DFT results

α-cristobalite SiO$_{2}$(101) slab bearing 4.9 single silanols (≡Si-OH) per square nanometer of surface, band of the O-H stretch of hydrogen-bonded OH bonded to Si (the lower in wavenumber of 2 such; one mode per cell) at the reacting site before the step In-O-H* + HfCl4 → In-O-HfCl3* + HCl (earlier: InMe3 binds at O-H and loses Me as CH4, then H2O replaces the grafted group's Me with OH, releasing CH4 (twice)), 1.6 nm² cell
functional: DFT-PBEsol
remark: such values missed their lab check in r2SCAN+rVV10
wave number (harmonic): 3089 cm^-1